Computed values

With HSE06 hybrid DFT, we obtain for monoclinic zinc tungsten oxide (ZnWO4) [C2/c] a computed minimum vertical band gap of 4.885 eV.

Calculations on rhombohedral Ca2SrUO6 (calcium strontium uranium oxide) [R-3] with DD-r2SCANH yield a computed minimum vertical band gap of 5.390 eV.

With RS-DDH, we obtain for KNiO6I [P312] (+1.2% uniaxial strain along [0001]) a computed minimum vertical band gap of 3.608 eV and a median optical excitation energy of 6.945 eV.

With HSE06 hybrid DFT, we obtain for MgGaSiN3 [Cc] (+2% biaxial strain in the (001) plane) a computed minimum vertical band gap of 4.761 eV, a hole eff. mass (directional harmonic avg.) of 1.225 m0, a strain energy of 10.78 meV/atom and an average in-plane stress (σ_xx + σ_yy)/2 (tensile > 0) of 7.832 GPa.

With rVV10, we obtain for C7H10N2O2 [P-1] (at 2 GPa) a computed minimum vertical band gap of 4.079 eV.

With GGA-PBEsol, we obtain for an isolated sheet of BiSb3SeTe5 (uniaxial strain of +4% in the sheet plane, transverse to the shortest primitive vector, no Poisson relaxation) a computed minimum vertical band gap of 0.783 eV.

With MS1, we obtain for ZnBe4SeTe4 [Imm2] a computed minimum vertical band gap of 2.092 eV.

Calculations on orthorhombic ordered AlAs0.8Sb0.2 [Imm2] (+1.2% (001) biaxial strain) with r2SCAN50 yield a computed minimum vertical band gap of 3.597 eV.